First-principles data

- MgAu2In (space group Pmmn, No. 59): r²SCAN quadrupole coupling size (In) 27.0 MHz, highest NQR line (In) 4.50 MHz
- Sr2OIF (space group Cmme, No. 67): r²SCAN+rVV10 quadrupole coupling size (O) 1.01 MHz, highest NQR line (O) 0.281 MHz, field gradient Vzz (I) -4.86 ×10²¹ V/m², field gradient's asymmetry (I) 0.18, quadrupole coupling size (I) 80.8 MHz, highest NQR line (I) 24.1 MHz
- Pt3CuZn (space group C2/c, No. 15): r²SCAN quadrupole coupling size (Zn) 8.03 MHz, highest NQR line (Zn) 2.40 MHz
- Sr2NiRhO6 (space group I4/m, No. 87): r²SCAN+U quadrupole coupling size (Ni) 6.11 MHz, highest NQR line (Ni) 3.06 MHz, field gradient Vzz (Rh) 1.46 ×10²¹ V/m², field gradient's asymmetry (Rh) 0.29